{"compound": "clean Cu2O(111) surface", "system": "O atom (in C5HF6O2; bonded to C, and to Cu of the surface; one of 2 alike) of reacted hexafluoroacetylacetone (enol) (split into C5HF6O2 (on Cu) and H (on O)), 0.81 nm⁻² coverage", "method": "PBEsol ΔSCF on r²SCAN+rVV10 geometries", "remark": "its lab check passed, but had no case like this; another termination may be more stable; the surface is metastable, as it has a lower form; includes a rearrangement of the slab; other products may be lower; less sure, as electrons probably drifted into a level that the hole pulls down", "BE(O 1s) relative to E_vac of the surface prior to adsorption (single-line experimental calibration) [eV]": 537.38, "O 1s binding energy shift relative to the substrate peak [eV]": 1.37}
{"compound": "rutile titania", "system": "Ni replacing Ti, overall spin moment 1 μB when the defect charge is -1, 2 μB when it is -2", "method": "DD-r²SCAN + one-dimensional multiphonon theory with HSE06 coupling", "remark": "depends on the cell's size; such values missed their lab check badly, and real capture can be far faster", "direct non-radiative multiphonon capture cross-section for electrons at 300 K, defect initially in charge state -1 [cm²]": 1.2e-19}
{"compound": "IGZO (InGaZnO4)", "space_group": "P2/m", "system": "H–N complex (H_{i}–N_{O}), cation-ordered model, O sublattice site surrounded by 2 Ga + 2 Zn at 2.03 Å on average, spin moment 1 μB at charge +3 and 0 μB at charge +2, higher-energy local minimum at charge +2", "method": "DD-r²SCAN", "remark": "one charge is never the lowest (negative U); the pair isn't bound at some charges; such values missed their lab check", "Franck–Condon shift d_FC in charge state +3, from the geometry of charge state +2 [eV]": 1.41, "mean number of phonons emitted (Huang–Rhys factor) on relaxing in charge state +3 from the charge +2 geometry": 52, "ħΩ (charge +3, +3/+2 configuration coordinate) [meV]": 24, "Franck–Condon shift d_FC in charge state +2, from the geometry of charge state +3 [eV]": 1.61, "mean number of phonons emitted (Huang–Rhys factor) on relaxing in charge state +2 from the charge +3 geometry": 48, "ħΩ (charge +2, +3/+2 configuration coordinate) [meV]": 30}
{"compound": "amorphous In-Zn mixed oxide with a molar In-to-Zn ratio of 1:3", "system": "O atom (bonded to 1 In and 3 Zn; 2.75 Å from the defect) at interstitial H (charge +1; as a hydroxyl; nearest metals Zn at 2.4 Å, In at 2.5 Å, Zn at 2.5 Å, In at 2.6 Å and Zn at 3.0 Å)", "method": "r2SCAN meta-GGA", "remark": "not checked against measurements; a learned potential made the glass; without the cell's charged background, about 0.2 eV higher per unit of positive charge; with the core hole its sign may differ", "initial-state O 1s core-level binding energy shift relative to the O average in the defect-free film [eV]": 0.29, "initial-state chemical shift of the O 1s XPS binding energy from the same atom's defect-free value [eV]": 0.05}
{"compound": "monoclinic HfO2", "space_group": "P21/c", "system": "C on O's site next to La on Hf's site, on the O site with 3 Hf neighbours at a mean 2.08 Å, net spin 0 μB at charge +3 and 1 μB at charge +2", "method": "HISS", "remark": "it has rearranged away from the named sites; such barriers missed their lab check, and real ones can be far lower", "Marcus barrier height for electron trapping at the defect with charge +3 [eV]": 0.35}
{"compound": "amorphous In-Ga mixed oxide with a molar In-to-Ga ratio of 2:1", "system": "Ga atom (bonded to 4 O at 1.77 to 1.89 Å), pristine, quenched model 4", "method": "r2SCAN meta-GGA", "remark": "such values missed their lab check; a learned potential made the glass", "⁷¹Ga C_Q [MHz]": 23.9, "η_Q": 0.70}
{"compound": "bare silicon (111) in the adatom and rest-atom (2×2) reconstruction", "system": "surface Si atom (bonded to 3 Si, and to C of the adsorbate; 1.1 Å below the adsorbate-free surface's top heavy atom) beside intact adsorbed acetic acid, 0.65 nm⁻² coverage", "method": "r²SCAN ΔSCF on r²SCAN+rVV10 geometries", "remark": "the real surface's full reconstruction is left out; at best metastable, as a reacted form is lower; a bond of the surface opens", "BE(Si 2p3/2) relative to E_vac of the surface prior to adsorption (single-line experimental calibration) [eV]": 104.29, "Si 2p3/2 binding energy shift relative to the substrate peak [eV]": 0.22, "Si 2p3/2 core-level shift excluding final-state screening, relative to the same line of the substrate [eV]": 0.03, "final-state term of ΔE_B(Si 2p3/2) relative to the substrate peak [eV]": 0.19}
{"compound": "oxygen interstitial near the heterointerface of an amorphous HfO2 film on amorphous InGaZn4O7", "system": "inside the amorphous HfO2 film, 2.4 Å off interface 1, +2 state bonded to 3 hafnium and 1 oxygen, -2 state bonded to 4 hafnium", "method": "TASK", "remark": "one site in one model; includes a wider rearrangement of the stack; the defect moves or rebonds away from this site; not converged with the cell's size; the same calculation in HSE06 missed its lab check", "effective correlation energy U for defect charge q = -1 [eV]": -1.61}